Calculated properties

| Crystal | Theory | Remark | Migration barrier of the pair of substitutional Ag and a vacancy on Cu sites (along [310]) [eV] | Migration barrier of the pair of substitutional Ag and a vacancy on Cu sites (along [-130]) [eV] | Migration barrier of the Ag interstitial or interstitialcy (along [310]) [eV] | Migration barrier of the Ag interstitial or interstitialcy (along [-130]) [eV] |
|---|---|---|---|---|---|---|
| Ag diffusion along the Σ5 (001) twist grain boundary in fcc Cu | GGA-PBEsol | the same calculation in r2SCAN missed its lab check | 0.48 | 0.61 | 0.86 | 0.84 |